{"compound": "(101) surface of α-cristobalite SiO₂ with a single-silanol density of 4.9 nm⁻²", "system": "adsorbed product of the step O-WF5* + AlMe3 → O-WMeF4* + AlMe2F (earlier: WF6 binds at O-H and loses F as HF), coverage 0.61 per nm²", "method": "r²SCAN on r²SCAN+rVV10 geometries", "remark": "the product may have lower forms", "adsorption-induced vacuum level shift ΔE_vac (relative to the surface without adsorbate) [eV]": 0.13}
{"compound": "Nb ad-cluster of 6 atoms on Mo(110)", "system": "lowest form found, unreacted with the surface", "method": "GGA-PBEsol", "remark": "the same calculation in r2SCAN+rVV10 missed its lab check; the program warned about an electronic state", "Eb = (E_slab + n E_atom − E_cluster/slab)/n [eV]": 7.51}
{"compound": "gas-phase dissociative electron attachment e⁻ + Mg(OH)(dmap) → Mg(dmap) + OH⁻", "system": "dmap: 1-dimethylamino-2-propoxo", "method": "r²SCAN-D4//ωB97X-D3(BJ)", "remark": "not checked against measurements", "thermodynamic threshold energy at 0 K [eV]": 3.11}
{"compound": "bare Pt(111) surface", "system": "surface Pt atom (bonded to 9 Pt, and to Cl of the adsorbate; level with the adsorbate-free surface's top heavy atom; one of 4 alike) beside the adsorbed product of the step BCl3 → BCl2* + Cl*, coverage 0.94 per nm²", "method": "r²SCAN ΔSCF on r²SCAN+rVV10 geometries", "remark": "its lab check passed, but had no case like this; the program warned about the relaxation's electronic state; the product may have lower forms", "BE(Pt 4f7/2) relative to the Fermi edge with single-line experimental calibration [eV]": 71.02, "Pt 4f7/2 chemical shift referenced to the substrate's own Pt 4f7/2 line [eV]": -0.04, "ΔBE_initial(Pt 4f7/2) vs. substrate peak [eV]": -0.19, "final-state (screening) contribution to the Pt 4f7/2 binding energy shift from the substrate line [eV]": 0.15}
{"compound": "amorphous In-Zn-O with In:Zn = 1:3", "system": "Zn atom (bonded to 4 O; 3.86 Å from the defect) at interstitial H (charge +1; as a hydroxyl; nearest metals Zn at 2.3 Å, Zn at 2.5 Å, In at 2.8 Å, In at 2.8 Å and In at 3.0 Å)", "method": "r²SCAN", "remark": "not checked against measurements; a learned potential made the glass; includes a lasting rearrangement of the glass; without the cell's charged background, about 0.2 eV higher per unit of positive charge; with the core hole its sign may differ", "initial-state Zn 1s core-level shift (CLS) from the mean Zn binding energy in the defect-free film [eV]": 0.11, "initial-state chemical shift of the Zn 1s XPS binding energy from the same atom's defect-free value [eV]": 0.16}
{"compound": "zinc-blende ZnS", "system": "V_{S} defect, net spin 1 μB at charge +1 and 0 μB at charge 0", "method": "DD-r²SCAN", "remark": "one charge is never the lowest (negative U); one vibration describes it poorly; from an extrapolated curve; such barriers missed their lab check, and real ones can be far lower", "classical hole-capture energy barrier from the crossing of the configuration-coordinate curves, initial charge 0 [eV]": 0.01}
{"compound": "monoclinic HfO2", "space_group": "P21/c", "system": "Sn on Hf's site next to Ta on Hf's site, net spin 1 μB at charge -2 and 2 μB at charge -3", "method": "HISS", "remark": "the pair isn't bound at some charges; the host also self-traps holes; such values missed their lab check", "emission FWHM at 0 K for hole capture in charge state -3 [eV]": 0.54}
{"compound": "amorphous indium gallium zinc oxide with an atomic ratio of In:Ga:Zn = 2:1:3", "system": "O atom (bonded to 1 In, 1 Ga and 1 Zn; 3.30 Å from the defect) at interstitial H (charge +1; as a hydroxyl; nearest metals In at 2.7 Å, In at 2.8 Å, Zn at 2.8 Å, Zn at 2.8 Å and Ga at 3.1 Å)", "method": "r²SCAN", "remark": "such values missed their lab check; a learned potential made the glass; includes a lasting rearrangement of the glass", "¹⁷O QCC (C_Q) [MHz]": 5.02, "asymmetry parameter η of the electric field gradient tensor": 0.48}
{"compound": "initially clean Al(111) with 14.5 F atoms added per nm²", "system": "recoil ejection of F from the surface, kick along the outward normal to the F atom, which has 1 F-Al bond to the surface and is outermost, 0.83 nm² cell at 0 K", "method": "PBEsol on r²SCAN geometries", "remark": "the same calculation in r2SCAN missed its lab check on differences between elements' cohesive energies", "E_removal (neutral F to infinite separation, unrelaxed) [eV]": 7.25}
{"compound": "aqueous oxidation of the Si-Si bond of SiF3-SiH2CH3 (a cluster model of carbon-doped silicon) by H2O2", "system": "3 further explicit waters, etchant at 1 mol/L, multistep oxidation", "method": "PBE0-D3(BJ)/SMD//B3LYP-D4", "remark": "this method missed its lab check", "G_rel of the reactant complex (RC) at 25 °C, with the infinitely separated reactants set to zero [kJ mol⁻¹]": 31.7, "free energy of the adduct intermediate relative to the isolated reactants at 25 °C [kJ mol⁻¹]": 36.5, "Gibbs free energy of TS2 (Si–O formation, Si–Si and O–O cleavage, H transfer) relative to the separated reactants at 25 °C [kJ mol⁻¹]": 57.5, "relative Gibbs energy of the post-reaction complex (25 °C, separated reactants as zero) [kJ mol⁻¹]": -511.7}
{"compound": "HF-assisted H₂O₂ oxidation of the Si–H bond in Si(SiH₃)₂(OH)-H in water (Si cluster model)", "system": "3 further explicit waters, etchant at 1 mol/L, its parts already together, multistep oxidation", "method": "ωB97M-V/SMD//B3LYP-D4", "remark": "this method missed its lab check", "G_rel of the reactant complex (RC) at 25 °C, with the infinitely separated reactants set to zero [kJ mol⁻¹]": 17.6, "free energy of the adduct intermediate relative to the isolated reactants at 25 °C [kJ mol⁻¹]": 67.6, "ΔG(TS2) relative to separated reactants at 25 °C, H–O forms, Si–H breaks, O–O breaks and 3 H transfers [kJ mol⁻¹]": 115.3, "relative Gibbs energy of the post-reaction complex (25 °C, separated reactants as zero) [kJ mol⁻¹]": -422.8}
{"compound": "Al₃O₃N (amorphous)", "system": "reaction Al-O + H2 → Al-H + H-O of one molecule with one Al-O bond, at one 1.79 Å bond picked as typical, with the attacked Al bonded to 2 O and 2 N, and the leaving O to 3 Al at angles of 119° and 139° to the bond", "method": "PBE0-D3(BJ) on r²SCAN+rVV10 geometries", "remark": "barely checked against measurements; a learned potential made the glass; other bonds change too; probably about 0.2 eV too low, to judge by coupled cluster on molecules; the search is unsure in glasses with a metal; the attacked bond doesn't fully break", "ETS (vs. free gas + empty glass) [eV]": 2.51}
{"compound": "Al transport along the (11-22)/[1-100] symmetric tilt grain boundary in hexagonal close-packed Ru", "method": "r²SCAN", "remark": "this method missed its lab check", "relative energy of substitutional Al, referenced to the most stable Al state there [eV]": 0.00, "energy of the Al_Ru–V_Ru pair relative to the most stable Al state there [eV]": 2.17}
{"compound": "sinoite (Si₂N₂O)", "system": "(Al_{Si} + Al_{Si}) complex, charge 0, spin 1, about C1 symmetry, nucleus: Si with 1 O at 1.61 Å and 3 N at 1.67 to 1.77 Å, 3.38 Å from the atom with the most spin", "method": "DD-PBE0 on HSE06 geometries", "remark": "the isotropic part lacks core polarization", "²⁹Si isotropic hyperfine coupling constant [MHz]": 14.3, "²⁹Si dipolar hyperfine coupling T (A∥ = a_iso + 2T) [MHz]": 0.31}
{"compound": "attack of two HF on the Si-C bond of Si(OH)F₂-CH₂SiH₃ (cluster model for SiC or SiCO) in water", "system": "3 further explicit waters, etchant at 1 mol/L, its parts already together, associative path", "method": "ωB97M-V/C-PCM//B3LYP-D4", "remark": "this method missed its lab check; the change with temperature is unreliable; B3LYP-D4 and ωB97M-V disagree, so the saddle may be misplaced", "lg(k/s⁻¹) per bond from Eyring theory at 80 °C and c(preassociated etchant) = 1 mol/L": -9.8}
{"compound": "wurtzite GaN", "space_group": "P63mc", "system": "Sc on Ga's site next to interstitial Be, in its lowest form at each charge", "method": "HSE", "remark": "not checked against measurements", "relaxation volume for q = +2, EF at the VBM [Å³]": 12.4, "V_rel (q = +2, EF = CBM) [Å³]": 24.6, "∂E^f/∂ε_biax, (001) plane, tensile ε > 0, q = +2, EF = VBM [meV/%]": -266, "strain sensitivity of the defect formation energy under [100] uniaxial tensile stress, signed minimum over orientations (q = +2, Fermi level at VBM) [meV/%]": -100, "upper limit over orientations of the formation energy vs. tensile strain slope, uniaxial stress along [100], charge +2, Fermi energy at the valence band edge [meV/%]": -71}